Calculated properties

DFT (PBE) predicts that orthorhombic NaLaTi2O6 in Amm2 (sheared by +5.4% between the [010] and [001] axes) has a mean nearest-neighbour distance of 2.028 Å, a minimum first-shell distance around Ti of 1.844 Å and a maximum first-shell bond length around titanium of 2.188 Å.
DFT (PBE) predicts that wurtzite HgTe in P63mc (same cell size and shape as CdTe) has a mean nearest-neighbour distance of 2.870 Å and a mean bond length between the Hg site and its 4 nearest neighbours of 2.871 Å.
DFT (PBEsol) predicts that α-quartz GeO2 (remark: doubtful) has a mean nearest-neighbour distance of 1.752 Å, a minimum first-shell distance around O of 1.752 Å and a maximum first-shell bond length around oxygen of 1.758 Å.
DFT (PBEsol) predicts that a two-dimensional structure of GeS has a mean nearest-neighbour distance of 2.375 Å, a thickness excluding van der Waals radii of 2.418 Å, a lattice parameter a of 3.738 Å and a mean bond length between the S site and its 3 nearest neighbours of 2.463 Å.
DFT (PBE) gives orthorhombic PbSnSSe in Pmm2 (under biaxial strain of -2.25% in the (001) plane, other dimensions fixed) a mean nearest-neighbour distance of 2.848 Å, a minimum first-shell distance around S of 2.744 Å and a maximum first-shell bond length around sulfur of 3.331 Å.
rev-vdW-DF2 gives orthorhombic V2WMoTe8 in Pmm2 (under biaxial strain of +1.5% in the (010) plane, other dimensions fixed) a mean nearest-neighbour distance of 2.708 Å, a minimum first-shell distance around Te of 2.695 Å and a maximum first-shell bond length around tellurium of 2.755 Å.
rev-vdW-DF2 predicts that trigonal VSnPtSe6 in P3m1 (under biaxial strain of +2% in the (0001) plane, other dimensions fixed) has a mean nearest-neighbour distance of 2.616 Å, a minimum first-shell distance around Pt of 2.540 Å and a maximum first-shell bond length around platinum of 2.544 Å.
PBE+D3(BJ) predicts that BiPF10 in P-1 (+3% biaxial strain in the (010) plane, other dimensions held) has a mean nearest-neighbour distance of 1.791 Å, a minimum first-shell distance around Bi of 1.988 Å and a maximum first-shell bond length around bismuth of 2.236 Å.